Calculated properties

At the r2SCAN level, Ta2Pd (I4/mcm) (remark: doubtful: two programs disagree under PBEsol) shows an extinction coefficient at 589 nm of 3.877.
According to r2SCAN, Mn2CoIn (F-43m) (remark: not the ground state; doubtful: two programs disagree under PBEsol) has an extinction coefficient at 589 nm of 3.002.
At the r2SCAN level, CuAl2-type Ta2Ni (remark: doubtful: two programs disagree under PBEsol) shows an extinction coefficient at 589 nm of 3.740 and an extinction coefficient at 193 nm of 2.478.
According to PBEsol, TaCo4Cu (F-43m) (remark: doubtful: two programs disagree under PBEsol) has an extinction coefficient at 589 nm of 3.715 and an extinction coefficient at 193 nm of 2.466.